Simulation summary

4H-germanium, -1% equibiaxial strain in (0001)
functional: PET-OMAD-S (machine-learned potential)
energy relative to the unstrained cell: 2.164 meV/atom
mean in-plane stress, positive in tension: -1.554 GPa